First-principles data

PBE+D3 predicts that Si2N2O in Cmc21 (+3% biaxial strain in the (100) plane, other dimensions held) has a hole conductivity effective mass (directional harmonic mean) of 2.211 m_e.